First-principles data

SrAl₂Te₄ (strontium aluminum telluride) (space group P4/nbm, no. 125) (at 600 kelvin) was studied in r2SCAN+rVV10, where its cutoff frequency for 50% of the phonon heat transport equals 35 cm-1 and its cutoff frequency for 90% of the phonon heat transport equals 298 cm-1.
Sr₂Sn₃O₈ (strontium tin oxide) (space group P6₃mc, no. 186) (at 300 kelvin) was studied in DFT-r2SCAN, where its cutoff frequency for 50% of the phonon heat transport equals 54 cm-1 and its cutoff frequency for 90% of the phonon heat transport equals 156 cm-1.
Within r2SCAN+U, h-InMnO₃ (space group P6₃cm, no. 185) (at 600 kelvin) is found to have a cutoff frequency for 50% of the phonon heat transport of 59 cm-1 and a cutoff frequency for 90% of the phonon heat transport of 231 cm-1.
Er₂OS₂ (space group P2₁/c, no. 14) (at 300 kelvin) was studied in DFT-r2SCAN, where its cutoff frequency for 50% of the phonon heat transport equals 44 cm-1 and its cutoff frequency for 90% of the phonon heat transport equals 129 cm-1.